DFT results

With DFT (r2SCAN), we obtain for TiN(111)/Si(111), O interstitial at the interface (areal density 1.95 × 10¹⁴ cm⁻²) (remark: another sort of site lies lower; the contact is strongly strained; a lone dopant may differ; an idealized interface; this method failed its lab check) a segregation energy from bulk Si of -1.02 eV, an E<sub>seg</sub> (relative to bulk TiN) of -6.55 eV and a partitioning energy (bulk TiN minus bulk Si) of 5.53 eV.